Computed values

amorphous In-Zn-O with In:Zn = 1:3, Zn atom (bonded to 4 O at 1.93 to 2.02 Å), defect-free, quenched sample 7 | HSE06 on r2SCAN geometries (remark: such values missed their lab check; a learned potential made the glass) | zinc-67 quadrupolar coupling C_Q 17.8 MHz
amorphous In-Zn oxide (In:Zn = 1:5), Zn atom (bonded to 5 O; 3.67 Å from the defect) at an O vacancy (charge +2; the missing O was bonded to 1 In and 3 Zn; nearest metals Zn at 2.4 Å, Zn at 2.5 Å, Zn at 2.7 Å, Zn at 3.1 Å and In at 3.1 Å) | HSE06 on r2SCAN geometries (remark: such values missed their lab check; a learned potential made the glass; includes a lasting rearrangement of the glass) | zinc-67 quadrupolar coupling C_Q -20.5 MHz